## Pb2Sn4ZnHgSe8 (C2/m, monoclinic)
DFT-HSE06 results
remark: doubtful: it includes the strain energy of another functional's geometry
formation energy referenced to the P2/m phases of PbSn2HgSe4 and PbSn2ZnSe4: 1.637 meV/atom